According to DFT-HSE06, P replacing Se (next to 3 Cu and 3 Hf) in Cu2HfSe3 (space group #2) (1 in 12) (remark: doubtful: it includes the strain energy of another functional's geometry) has an energy of substitution of 1.55 eV.

According to DFT-HSE06, the (110) surface of VRh (space group P4/mmm) (9.5 Å film) (remark: doubtful: it includes the strain energy of another functional's geometry) has an E_surf of 2.65 J/m2.

At the r2SCAN-L level, the (101) facet of TaW6 (space group #139) (9.4 Å film) (remark: doubtful: it includes the strain energy of another functional's geometry) shows an E_surf of 4.01 J/m2.

At the LDA+U level, Th3P4-type Hf3N4 shows a calculated max. energy gap near EF of 0.965 eV and a calculated energy gap between occupied and unoccupied states of 0.965 eV. Experiment gives it a band gap of 1.8 eV (cubic Th3P4 type, nearly direct; spectroscopy combined with theory, soft X-ray spectroscopy).

According to DFT-r2SCAN, Y replacing Sr in Sr3Pt (space group #149) (1 in 18) has a unit-cell parameter a of 7.403 Å, a lattice constant c of 7.057 Å, an average nearest-neighbor distance at the 2-coordinate dopant site of 2.743 Å and a relative change in volume per atom of -1.723 %.

At the DFT-HSE06 level, a neutral Pt self-interstitial in Mg3Pt3Al2 (space group #193) (32-atom cell, from the pure elements) (remark: doubtful: it includes the strain energy of another functional's geometry) shows a ΔEf of -0.16 eV.

According to SG4, the (10-10) surface of FrICl2 (space group R-3m) (10.9 Å film) has an ionization potential of 5.67 eV.

At the DFT-r2SCAN level, NbNiTe5 (space group #63) shows a density of electronic states g(E) within roughly 0.4 eV on either side of the Fermi level of 0.323 states/eV per atom.

At the MACE-MPA-0 (machine-learned potential) level, Pt2Pd3Zn2 (space group C2/m) shows a bulk modulus B0 of 162 GPa.

At the GAM level, Ti2TaNb3Mn6 (space group #107) (remark: doubtful) shows a magnetic moment per atom of 0.12 μ_B/atom.

According to DFT-r2SCAN, the (11-20) surface of Sc3O (space group P6322) (13.9 Å film) has a calculated band gap Eg of 0.00 eV.

At the TM level, SnSeS (space group #7) shows a directionally averaged hole effective mass (harmonic mean) of 0.541 m_e.

At the DFT-r2SCAN level, Li replacing Ni (site 2 of 2) in FeCoNiB3 (space group #8) (1 in 6) shows an energy of substitution of 0.64 eV.

According to DFT (LDA), a sheet of Ta2CrS5Se (space group #8) (2 layers) has a density of electronic states g(E) within roughly 0.2 eV on either side of the Fermi level of 0.590 states/eV per atom, a spin polarization near the Fermi level of -56.71 % and a largest single-site spin moment (m_max) of 1.617 μB.

At the MACE-MPA-0 (machine-learned potential) level, the (10-10) facet of TiNbAl (space group #194) (7.9 Å film) shows an E_surf of 1.98 J/m2.

At the PBEsol+DMFT level, BaSr2RuO5 (space group #44) shows a maximum dynamically screened moment of a d shell in the paramagnetic state of 1.207 μB, a largest instantaneous d-shell magnetic moment of 1.826 μB and a mass enhancement m*/m of 2.844.